α-alumina [R$\bar{3}$c], gallium-carbon pair ($\mathrm{Ga_{Al}}$–$\mathrm{C_{O}}$), charge-state-specific ground-state geometry; DD-r2SCAN (remark: not checked against measurements); charge-state -1 relaxation volume, Fermi level pinned to the valence band edge 9.4 Å^3; relaxation volume in charge state -1 with the Fermi level at the conduction band minimum 1.4 Å^3
4H-silicon carbide, titanium-sulfur pair ($\mathrm{Ti_{Si}}$–$\mathrm{S_{C}}$), charge-state-specific ground-state geometry; HSE06 hybrid DFT (remark: not checked against measurements); charge-state +2 relaxation volume, Fermi level pinned to the valence band edge 13.1 Å^3; relaxation volume in charge state +2 with the Fermi level at the conduction band minimum 13.9 Å^3; ∂E^f/∂ε$_{biax}$, (001) plane, tensile ε > 0, q = +2, E$_F$ = VBM -553 meV/%; dE_f/dε (uniaxial stress ∥ [100], tensile ε > 0, q = +2, E$_F$ = E$_{VBM}$) -219 meV/%
C (carbon) [Fd$\bar{3}$m], Te_C at the (111) intrinsic stacking fault, q = 0; r2SCAN (VASP); relaxation volume Ω$_{rel}$ in the bulk-like region distant from the fault 18.8 Å^3
monoclinic HfO2 [P21/c], interstitial Ni, in its lowest form at each charge; DD-r2SCAN (remark: not checked against measurements); relaxation volume in charge state 0 5.0 Å^3; dE_f/dε for biaxial strain in the (001) plane, tension positive, q = 0 -116 meV/%; formation energy change per unit tensile strain under [100] uniaxial stress, defect charge 0 -17 meV/%